First-principles data

crystal & case & method & remark & ε(+1/0) − E_VBM, a-In3GaZn2O8 [eV] & separation between the amorphous In3GaZn2O8 conduction-band edge and the +1/0 trap level, EC − Et [eV] & ε(+1/0) − E_VBM, a-HfO2 [eV] & separation between the amorphous HfO2 conduction-band edge and the +1/0 trap level, EC − Et [eV] \\
\hline
Mg on In's site near the interface of amorphous HfO2 on amorphous In3GaZn2O8 & 1.1 Å into the amorphous In3GaZn2O8 from interface 2, at a site bonded to 6 O & HSE06 & one site in one model; a metastable level; the glass itself may hold the carrier; involves a charge at which the stack's own anions bond to each other; not converged with the cell's size; this method missed its lab check & 1.76 & 0.50 & 1.76 & 3.79 \\